* an In dangling bond (backed by two As and one O) near the interface of Al2O3 on In-terminated InAs(001), 0.5 Å into the InAs from interface 2, the lower cation-terminated (001) face of InAs against Al2O3: r2SCAN (remark: one site in one model; one charge is only metastable; a nearby site is lower; a lower state of another sort isn't counted; the same calculation in HSE06 failed its lab check on Si and SiC) trap energy E_T − E_V for the +1/0 transition, with respect to the InAs valence band 0.80 eV
* reaction Al(CH3)3* → Al(CH3)2* + CH3* on Al-terminated γ-TiAl(110) precovered with 8.8 Cl per nm², 1.37 nm² cell: harmonic transition-state theory on rev-vdW-DF2 (remark: this method missed its lab check on clean surfaces' barriers; the surface itself rearranges; the layer rearranges into a lower form than its reference; the layer has a lower arrangement that the search missed; counts from the reactant's rearranged layer; the search may have missed a lower arrangement of the layer; may include a further rebuilding of the surface; the layer is metastable) log10 k_b (s⁻¹ per site, unit coverages) at 300 °C 3.1
* wurtzite GaN with Ca on 8.33% of the cation sites and Zr on 8.33% of the cation sites, (0001) film at 0% biaxial strain, one quasi-random Ga40Ca4Zr4N48 cell, uniform polarization reversal through the layered hexagonal structure: HSE06 on r²SCAN+rVV10 geometries (remark: not checked against measurements) activation barrier for ferroelectric switching 439.2 meV per formula unit
* clean Au(111), ordered monolayer of the phosphonic acid C12H24F3O3P (R-PO(OH)2 → RPO3H* + ½ H2, R = 12,12,12-trifluorododecyl), 3.43 molecules per nm², 1 per cell: rev-vdW-DF2 (remark: this kind of calculation missed its lab check; without the herringbone reconstruction) monolayer thickness (top atom of the uncoated surface to top atom of the molecules, excluding H) 14.1 Å
* WOF4 adsorbed on Si-terminated tetragonal WSi2(112) precovered with 12.1 O per nm², 1.24 nm² cell: r²SCAN+rVV10//rev-vdW-DF2 (remark: the same calculation in rev-vdW-DF2 missed its lab check on clean surfaces; the surface itself rearranges; an adsorbed state may be short-lived; it may split as it lands; may include a further rebuilding of the surface) adsorbate binding energy (negative = attractive) -1.03 eV, adsorption energy relative to that on the clean surface (positive = destabilized) -0.40 eV
* loss of one H atom from adsorbed CHCOH to the Al/Ru-terminated RuAl(110) surface, leaving CHCO* and H*: harmonic transition-state theory on optB88-vdW//rev-vdW-DF2 (remark: the same calculation in rev-vdW-DF2 missed its lab check on barriers) log10(k_f/s⁻¹) at 200 °C 5.2, log10(k_f/s⁻¹) at 300 °C 6.7, log10(k_f/s⁻¹) at 400 °C 7.7, log10 k_b (s⁻¹ per site, unit coverages) at 300 °C 2.1, log₁₀ of the surface reaction probability per collision from the gas phase at 300 °C 0.0
* clean Ta(110), ordered monolayer of the thiol C6HF5S (R-SH → RS* + ½ H2, R = pentafluorophenyl), 3.72 molecules per nm², 2 per cell: r²SCAN+rVV10 on rev-vdW-DF2 geometries (remark: not checked against measurements) work function of the bare surface 5.01 eV
* otherwise H-terminated Si(001)-(2×1), reaction GeH3SiH3(g) → GeH3* + SiH3* (dissociative adsorption) at the two atoms of one dimer (bare Si and bare Si), 2.36 nm² cell: HSE06-D3(BJ)//r²SCAN+rVV10 (remark: r2SCAN+rVV10 missed its lab check on barriers; a lower path may exist) energy barrier relative to the adsorbed reactants 0.93 eV, E_TS relative to the separated reactants 0.22 eV, backward energy barrier 3.13 eV, overall E_a (max. rise from any state to a later state) 0.93 eV